First-principles data

Compound  System  Method  Remark  Lower principal in-plane strain from the bulk's lattice (positive if tensile) [%]  Higher principal in-plane strain from the bulk's lattice (positive if tensile) [%]  Energy gained by relaxing the in-plane lattice [meV per cation]
unsupported (001) nanosheet comprising 4 cationic layers of t-ZrO₂ (P42/nmc)  Miller indices based on a 3.6 × 3.6 × 5.2 Å unit cell, relaxed in-plane lattice constants, areas taken before relaxation, unpassivated  r2SCAN+rVV10  not checked against measurements; the film left that phase as it relaxed, and what it became depends on the search  -6.72  7.43  174.7
a free-standing (001) film of 8 cation layers cut from polar orthorhombic (Pca21) HfO2  polar axis c, in-plane lattice relaxed, with areas as cut, bare, faces named by its polarization as cut  r2SCAN+rVV10  not checked against measurements; the film left that phase as it relaxed, and what it became depends on the search  -3.28  2.19  33.4